S8Zr5 (space group C2/m); r2SCAN meta-GGA; formation energy -1.82 eV per atom